Computed values

Within r2SCAN+rVV10, Fm$\bar{3}$m NiSi$_{2}$(110) on a C2/m Al$_{2}$O$_{3}$(100) substrate is found to have a shortest distance across of 3.10 Å and an interface dipole of 0.16 eV.
Within r2SCAN+rVV10, Fd$\bar{3}$m MgCu$_{2}$(100) on a Pmc2$_{1}$ InGaN$_{2}$(010) [wurtzite (10-10)] substrate is found to have a shortest distance across of 1.97 Å and an interface dipole of -0.21 eV.
Within r2SCAN+rVV10 with HSE06 band edges, Fm$\bar{3}$m SrF$_{2}$(110) deposited on I$\bar{4}$2d MgSiAs$_{2}$(101) is found to have a valence offset (film less substrate) of -5.01 eV and a conduction offset (film less substrate) of 2.30 eV.
Cr(110) on a monazite-type LaPO$_{4}$(010) substrate was studied in r2SCAN+rVV10 (remark: this method failed a lab check: a work of adhesion's change between two substrates), where its work of separation equals 0.91 J/m², its work of adhesion (at most twice the metal's surface energy) equals 0.91 J/m² and its contact angle equals 135 degrees.
Within r2SCAN+rVV10 with HSE06 band edges, Fm$\bar{3}$m YN(100) deposited on P6$_{3}$/mmc InGaO$_{3}$(10$\bar{1}$2) is found to have a valence offset (film less substrate) of 3.18 eV and a conduction offset (film less substrate) of 0.95 eV.
Within r2SCAN+rVV10, Fm$\bar{3}$m YP(100) on an I4/mmm Ba$_{2}$PbO$_{4}$(001) substrate (remark: this method failed a lab check: work of separation) is found to have a work of separation of 0.84 J/m².
a-Sn$_{0.6}$Al$_{0.4}$O$_{1.8}$ on top of 4H-SiC was studied in r2SCAN with hybrid band edges (remark: a learned potential made the glass), where its hole barrier equals 2.519 eV.
R-3m MgB9N(0001) on P42/mnm TiO2(101) was studied in r2SCAN+rVV10, where its work of separation equals 2.08 J/m², its shortest distance across equals 1.41 Å and its interface dipole equals -0.27 eV.